DFT results

(010)-oriented Nb₃Ag₂Se₆Te surface in Amm2, No. 38, 5.1 Å film; HSE06 hybrid DFT; computed energy band gap: 0.00 eV
Cu₂Rh₃Y in P6/mmm, No. 191, Hf-for-Y substitution (HfY), 1 in 6; r2SCAN meta-GGA (remark: doubtful: the cell's symmetry or starting geometry may have kept it from a lower structure); ΔE_sub: 1.49 eV
(100)-oriented epsilon1-copper germanide surface, 8.3 Å film; DFT (PBEsol); work function: 4.80 eV; vs expt.: Cu3Ge (ε1 (orthorhombic), Pmmn): work function = 4.47 eV (film, epitaxial on c-plane sapphire, twinned, average over surface, KPFM)
(100)-oriented Rh₅Ge₃ surface in Pbam, No. 55, 10.8 Å film; r2SCAN meta-GGA; work function: 4.51 eV
Sr5Ca2 in C2/m, (001) surface, 9.1 Å film; rev-vdW-DF2; DOS near EF (about ±0.2 eV): 1.157 states/eV per atom
(001)-oriented magnesium silicide surface in Pnma, No. 62, 16.0 Å film; EV93; work function: 3.32 eV
ZnK₄AsP in R3m, No. 160; DFT (PBEsol) (remark: doubtful); average high-frequency dielectric constant: 4.922; static refractive index n(0) averaged over directions: 2.219
AlNiGd in P6̄2m, No. 189; DFT (PBEsol) (remark: without LO-TO splitting); highest-frequency Γ mode without LO–TO splitting: 308 cm⁻¹
(101̄0)-oriented MoScO₂ surface in R3̄m, No. 166, 3.5 Å film; r2SCAN meta-GGA; DOS near EF (about ±0.2 eV): 0.634 states/eV per atom
Mn2Al5 in R-3m, neutral Mn vacancy, 28-atom cell; r2SCAN meta-GGA; DOS near EF (about ±0.4 eV): 0.380 states/eV per atom
SrMgAl3 in I-4m2, neutral Mg interstitial, 45-atom cell, from the pure elements; SCAN (remark: doubtful: it includes the strain energy of another functional's geometry); E_f: 1.98 eV
(100)-oriented Fr₂AsOF₅ surface in I4mm, No. 107, 12.7 Å film; SCAN; computed lowest direct bandgap: 3.860 eV
(101̄0)-oriented Rh₂Mg surface in P6₃/mmc, No. 194, 13.2 Å film; r2SCAN meta-GGA; surface energy: 1.72 J/m^2
Mo2Te3S in Cm; r2SCAN+rVV10; average electron effective mass: 0.80 m₀
(0001)-oriented Mo₅Ta₂ surface in R3̄m, No. 166, 6.4 Å film; EAM (force field); surface energy: 2.56 J/m^2
(001)-oriented VTiO₄ surface in P2₁/m, No. 11, 17.9 Å film; r2SCAN meta-GGA; ionization potential: 4.96 eV
YNiAl2 in Cmmm; DFT (PBEsol); bulk modulus B0: 97 GPa
AgTi₂ in I4/mmm, No. 139, Pd-for-Ag substitution (PdAg), 1 in 9; rev-vdW-DF2; DOS near EF (about ±0.4 eV): 0.822 states/eV per atom
Al₃Ru₂ in I4/mmm, No. 139, Bi-for-Ru substitution (BiRu), 1 in 10; SCAN (remark: doubtful: the average over energy may be far from the value at the Fermi level itself, and can even change the other way); DOS near EF (about ±0.4 eV): 0.282 states/eV per atom
Nb₂Ti₂C₃N in R3̄m, No. 166; SevenNet-0 (machine-learned potential); volume: 10.7 Å³ per atom
(112̄0)-oriented CdTlAsBr₆ surface in P312, No. 149, 3.5 Å film; DFT (PBEsol); ionization potential: 6.43 eV
Bi₂PtNiO₈ in P2/m, No. 10, Sn-for-Bi substitution (SnBi), 1 in 4; HSE06 hybrid DFT; DOS near EF (about ±0.4 eV): 0.085 states/eV per atom; spin polarization near EF: 60.54 %; net μ_spin per cell: 3 Bohr magnetons; largest atomic spin magnetic moment: 1.462 Bohr magnetons
AlCuDy in P6̄2m, No. 189; PBEsol+SOC; net magnetization: 1.59 μ_B/atom; vs expt.: saturation moment per atom = 2.89 μB (Fe2P type, printed per rare-earth atom)
(100)-oriented δ-TaNO surface, 7.8 Å film; HSE06 hybrid DFT; surface energy: 0.96 J/m^2
Mg3Au12In in P4/mmm; SCAN+rVV10; DOS near EF (about ±0.4 eV): 0.316 states/eV per atom
Sc6SeS5 in C2/m, (010) surface, 11.0 Å film; SG4; DOS near EF (about ±0.2 eV): 0.403 states/eV per atom
Bi₂In₅Te in Fmm2, No. 42, neutral Bi-on-Te antisite defect (BiTe), 32-atom cell, from the pure elements; MS0 (remark: doubtful: it includes the strain energy of another functional's geometry); E_f: 0.44 eV
Bi2Si3O9 in P63/m, Se substituting for Bi, 1 in 4; DFT (PBEsol); net μ_spin per cell: 1 Bohr magnetons; largest atomic spin magnetic moment: 0.289 Bohr magnetons
(110)-oriented Al₃ZnY₄ surface in P4/mmm, No. 123, 12.4 Å film; HSEsol; DOS near EF (about ±0.2 eV): 0.448 states/eV per atom
cadmium sulfide in Cm, No. 8, Hg-for-Cd substitution (HgCd) (site 6 of 6), 1 in 18; HSE06 hybrid DFT; ΔE_sub: 1.08 eV
Hf3Zr2N4 in C2/m, (110) surface, 12.1 Å film; HSE06 hybrid DFT; computed energy band gap: 0.00 eV
GaVO4 in Pnc2; DFT-LDA (remark: doubtful: it includes the strain energy of another functional's geometry); formation energy: -2.41 eV/atom